{"compound": "triclinic C8H20Cu3N2O14P4", "space_group": "P-1", "method": "r2SCAN+rVV10", "root-mean-square displacement of N along one axis at 0 K [Å]": 0.065, "root-mean-square displacement of H along one axis at 0 K [Å]": 0.140, "root-mean-square displacement of Cu along one axis at 0 K [Å]": 0.044, "root-mean-square displacement of C along one axis at 0 K [Å]": 0.068, "root-mean-square displacement of P along one axis at 0 K [Å]": 0.044, "root-mean-square displacement of O along one axis at 0 K [Å]": 0.062}
{"compound": "trigonal K2PtF6", "space_group": "P-3m1", "method": "r2SCAN", "root-mean-square displacement of K along one axis at 0 K [Å]": 0.063, "root-mean-square displacement of Pt along one axis at 0 K [Å]": 0.034, "root-mean-square displacement of F along one axis at 0 K [Å]": 0.069}
{"compound": "monoclinic GaAl2N3", "space_group": "Cm", "method": "r2SCAN", "root-mean-square displacement of Ga along one axis at 0 K [Å]": 0.034, "root-mean-square displacement of Al along one axis at 0 K [Å]": 0.042, "root-mean-square displacement of N along one axis at 0 K [Å]": 0.048}
{"compound": "Ba3SrO4", "space_group": "Cmmm", "method": "r2SCAN", "root-mean-square displacement of Ba along one axis at 0 K [Å]": 0.038, "root-mean-square displacement of Sr along one axis at 0 K [Å]": 0.043, "root-mean-square displacement of O along one axis at 0 K [Å]": 0.071}
{"compound": "tetragonal NdSeF", "space_group": "P4/nmm", "method": "r2SCAN", "root-mean-square displacement of Nd along one axis at 0 K [Å]": 0.033, "root-mean-square displacement of Se along one axis at 0 K [Å]": 0.040, "root-mean-square displacement of F along one axis at 0 K [Å]": 0.062}
{"compound": "hexagonal Zr6AlTe2", "space_group": "P-62m", "method": "r2SCAN", "root-mean-square displacement of Zr along one axis at 0 K [Å]": 0.039, "root-mean-square displacement of Al along one axis at 0 K [Å]": 0.052, "root-mean-square displacement of Te along one axis at 0 K [Å]": 0.035}
{"compound": "orthorhombic TaPt2", "space_group": "Cmcm", "method": "r2SCAN", "root-mean-square displacement of Ta along one axis at 0 K [Å]": 0.028, "root-mean-square displacement of Pt along one axis at 0 K [Å]": 0.031}
{"compound": "InWO2", "space_group": "C2/m", "method": "r2SCAN+U", "root-mean-square displacement of In along one axis at 0 K [Å]": 0.044, "root-mean-square displacement of W along one axis at 0 K [Å]": 0.030, "root-mean-square displacement of O along one axis at 0 K [Å]": 0.055}
{"compound": "rhombohedral YSF", "space_group": "R-3m", "method": "r2SCAN", "root-mean-square displacement of Y along one axis at 0 K [Å]": 0.039, "root-mean-square displacement of S along one axis at 0 K [Å]": 0.051, "root-mean-square displacement of F along one axis at 0 K [Å]": 0.064}
{"compound": "rhombohedral Hf6O", "space_group": "R-3", "method": "r2SCAN", "root-mean-square displacement of Hf along one axis at 0 K [Å]": 0.029, "root-mean-square displacement of O along one axis at 0 K [Å]": 0.053}
{"compound": "tetragonal CuIn3Sb2Te2", "space_group": "P-4m2", "method": "r2SCAN+rVV10", "root-mean-square displacement of Cu along one axis at 0 K [Å]": 0.054, "root-mean-square displacement of In along one axis at 0 K [Å]": 0.044, "root-mean-square displacement of Sb along one axis at 0 K [Å]": 0.041, "root-mean-square displacement of Te along one axis at 0 K [Å]": 0.040}
{"compound": "tetragonal Zn3Ga2Cr12S24", "space_group": "I-4m2", "method": "r2SCAN", "root-mean-square displacement of Zn along one axis at 0 K [Å]": 0.045, "root-mean-square displacement of Ga along one axis at 0 K [Å]": 0.041, "root-mean-square displacement of Cr along one axis at 0 K [Å]": 0.041, "root-mean-square displacement of S along one axis at 0 K [Å]": 0.047}